Calculated properties

We ran DFT (PBEsol) on Heusler MnNi2Sn in Fm-3m (+2% uniaxial strain along [110], other dimensions held) and found that its avg. NN distance r_NN is 2.578 Å, its minimum first-shell coordination distance d_min of Mn is 2.574 Å and its maximum distance from Mn to its first-shell neighbors is 2.624 Å.
We ran DFT (PBE) on ordered Hf0.25Zr0.75O2 in I-42m (+1.6% biaxial strain in the (110) plane, other dimensions held) and found that its avg. NN distance r_NN is 2.071 Å, its minimum first-shell coordination distance d_min of Hf is 2.055 Å and its maximum distance from Hf to its first-shell neighbors is 2.067 Å.
When Cd2Bi2Te5 in P-3m1 (+1.5% uniaxial strain along [1-100], other dimensions held) is calculated with rev-vdW-DF2, the avg. NN distance r_NN is 2.989 Å, the minimum first-shell coordination distance d_min of Cd is 2.778 Å and the maximum distance from Cd to its first-shell neighbors is 2.779 Å.
We ran DFT (PBE) on PdPt3Ge4 in Pm (+2.25% biaxial strain in the (010) plane, other dimensions held) and found that its avg. NN distance r_NN is 2.534 Å, its minimum first-shell coordination distance d_min of Ge is 2.524 Å and its maximum distance from Ge to its first-shell neighbors is 2.760 Å.
We ran DFT (PBEsol) on hübnerite (manganese tungsten oxide) (+4.5% biaxial strain in the (100) plane, other dimensions held) and found that its avg. NN distance r_NN is 1.906 Å, its minimum first-shell coordination distance d_min of W is 1.808 Å and its maximum distance from W to its first-shell neighbors is 2.177 Å.
We ran DFT (PBEsol) on CsCaI3 in Pnma (on the lattice of RbCaI3) and found that its avg. NN distance r_NN is 3.193 Å and its mean distance between the cesium site and the 8 closest atoms is 3.804 Å.
We ran DFT (PBE) on LaTaP2Br2 in R-3m (on the lattice of LaTaP2Cl2) and found that its avg. NN distance r_NN is 2.625 Å and its mean distance between the bromine site and the 6 closest atoms is 2.840 Å.
We ran DFT (PBE) on an ultrathin sheet of MoSTe (-2% uniaxial strain along a shortest lattice vector) and found that its avg. NN distance r_NN is 2.525 Å, its distance between the outermost atomic planes is 3.403 Å, its minimum first-shell coordination distance d_min of Mo is 2.426 Å, its maximum distance from Mo to its first-shell neighbors is 2.737 Å and its in-plane lateral strain is 0.446 %.
We ran rev-vdW-DF2 on carbon (C) in R-3m (+2% biaxial strain in the (0001) plane, other dimensions held) and found that its avg. NN distance r_NN is 1.454 Å, its minimum first-shell coordination distance d_min of C is 1.454 Å and its maximum distance from C to its first-shell neighbors is 1.454 Å.
We ran DFT (PBEsol) on K2PtCl6-type rubidium hexachlorotitanate(IV) (on the lattice of K2TiCl6) and found that its avg. NN distance r_NN is 2.577 Å and its mean distance between the rubidium site and the 12 closest atoms is 3.436 Å.
When ordered Sn0.25Ge0.75Se in Pm (+2.25% shear strain between [010] and [001]) is calculated with rev-vdW-DF2, the avg. NN distance r_NN is 2.614 Å, the minimum first-shell coordination distance d_min of Se is 2.562 Å and the maximum distance from Se to its first-shell neighbors is 2.801 Å.
We ran DFT (PBEsol) on GaAsP2Se6 in P21 (+2% biaxial strain in the (100) plane, other dimensions held) and found that its avg. NN distance r_NN is 2.292 Å, its minimum first-shell coordination distance d_min of Se is 2.149 Å and its maximum distance from Se to its first-shell neighbors is 2.519 Å.
When Sn2Ge5Si5 in P3m1 (+3% uniaxial strain along [11-20], other dimensions held) is calculated with DFT (PBE), the avg. NN distance r_NN is 2.477 Å, the minimum first-shell coordination distance d_min of Si is 2.362 Å and the maximum distance from Si to its first-shell neighbors is 2.635 Å.
We ran DFT (PBE) on SrRuN2 in P4/nmm (on the lattice of SrSnN2) and found that its avg. NN distance r_NN is 2.199 Å and its mean distance between the ruthenium site and the 5 closest atoms is 2.096 Å.
When VSnTe4 in P2/m (+2.25% shear strain between [100] and [010]) is calculated with rVV10, the avg. NN distance r_NN is 2.788 Å, the minimum first-shell coordination distance d_min of V is 2.724 Å and the maximum distance from V to its first-shell neighbors is 2.765 Å.
We ran PBE+D3(BJ) on SrPbF4 in P4/nmm (on the lattice of BaPbF4) and found that its avg. NN distance r_NN is 2.365 Å and its mean distance between the strontium site and the 4 closest atoms is 2.530 Å.
We ran DFT (PBE) on wurtzite zinc monoselenide in P63mc (+3% biaxial strain in the (0001) plane, other dimensions held) and found that its avg. NN distance r_NN is 2.517 Å, its minimum first-shell coordination distance d_min of Zn is 2.517 Å and its maximum distance from Zn to its first-shell neighbors is 2.540 Å.
When ordered W0.5Mo0.5Al5 in P312 (+6.75% shear strain between [11-20] and [1-100]) is calculated with DFT (PBE), the avg. NN distance r_NN is 2.739 Å, the minimum first-shell coordination distance d_min of Mo is 2.740 Å and the maximum distance from Mo to its first-shell neighbors is 2.935 Å.
When Mn2CoAu in P4/mmm (+1.8% shear strain between [110] and [001]) is calculated with DFT (PBEsol) (remark: not the ground state), the avg. NN distance r_NN is 2.535 Å, the minimum first-shell coordination distance d_min of Co is 2.479 Å and the maximum distance from Co to its first-shell neighbors is 2.521 Å.
When TiNbGe2Si2 in F222 (on the lattice of TiVGe2Si2) is calculated with r2SCAN meta-GGA, the avg. NN distance r_NN is 2.530 Å and the mean distance between the niobium site and the 10 closest atoms is 2.687 Å.
When ScBi2SbTe6 in R3m (+2.4% biaxial strain in the (0001) plane, other dimensions held) is calculated with PBE+D3(BJ), the avg. NN distance r_NN is 3.038 Å, the minimum first-shell coordination distance d_min of Sb is 3.015 Å and the maximum distance from Sb to its first-shell neighbors is 3.207 Å.
When VTiGe2 in Pmmn (on the lattice of HfTiGe2) is calculated with DFT (PBE), the avg. NN distance r_NN is 2.678 Å and the mean distance between the vanadium site and the 12 closest atoms is 2.961 Å.
When ordered Zr0.5Ti0.5Si in Pmn21 (+3% uniaxial strain along [100], other dimensions held) is calculated with DFT (PBE), the avg. NN distance r_NN is 2.579 Å, the minimum first-shell coordination distance d_min of Ti is 2.629 Å and the maximum distance from Ti to its first-shell neighbors is 2.777 Å.
We ran DFT (PBE) on TaNbAsP in Imm2 (+2.4% biaxial strain in the (001) plane, other dimensions held) and found that its avg. NN distance r_NN is 2.603 Å, its minimum first-shell coordination distance d_min of Ta is 2.564 Å and its maximum distance from Ta to its first-shell neighbors is 2.664 Å.
When ordered Nb0.5Ta0.5 in Cmmm is calculated with DFT (PBE), the avg. NN distance r_NN is 2.868 Å, the lattice parameter along the a axis is 3.315 Å, the lattice parameter b is 4.693 Å, the c lattice constant is 4.681 Å and the mean distance between the niobium site and the 12 closest atoms is 3.018 Å.
We ran DFT (PBEsol) on ordered ZnSe0.5S0.5 in P-4m2 (+2% biaxial strain in the (001) plane, other dimensions held) and found that its avg. NN distance r_NN is 2.392 Å, its minimum first-shell coordination distance d_min of Se is 2.455 Å and its maximum distance from Se to its first-shell neighbors is 2.455 Å.
When an ultrathin sheet of ordered Sn0.5Ge0.5Te2 is calculated with DFT (PBEsol), the avg. NN distance r_NN is 2.823 Å, the distance between the outermost atomic planes is 3.556 Å, the lattice parameter along the a axis is 3.888 Å, the lattice parameter b is 6.818 Å and the mean distance between the tellurium site and the 3 closest atoms is 2.857 Å.
When rutile GeO2 in P42/mnm (+4.5% shear strain between [110] and [001]) is calculated with DFT (PBE), the avg. NN distance r_NN is 1.884 Å, the minimum first-shell coordination distance d_min of O is 1.867 Å and the maximum distance from O to its first-shell neighbors is 1.950 Å.
When Zr7C3N4 in C2/m (+1.6% biaxial strain in the (001) plane, other dimensions held) is calculated with DFT (PBE), the avg. NN distance r_NN is 2.329 Å, the minimum first-shell coordination distance d_min of N is 2.324 Å and the maximum distance from N to its first-shell neighbors is 2.385 Å.
When ordered HgSe0.4Te0.6 in R3m (on the lattice of Cd5Se2Te3) is calculated with DFT (PBE), the avg. NN distance r_NN is 2.772 Å and the mean distance between the mercury site and the 4 closest atoms is 2.800 Å.
We ran PBE+D3(BJ) on TaMoSe4 in P-3m1 (+1.5% biaxial strain in the (0001) plane, other dimensions held) and found that its avg. NN distance r_NN is 2.573 Å, its minimum first-shell coordination distance d_min of Se is 2.554 Å and its maximum distance from Se to its first-shell neighbors is 2.593 Å.
When HfZrCN in Pm (+2% uniaxial strain along [010], other dimensions held) is calculated with DFT (PBEsol), the avg. NN distance r_NN is 2.281 Å, the minimum first-shell coordination distance d_min of C is 2.269 Å and the maximum distance from C to its first-shell neighbors is 2.331 Å.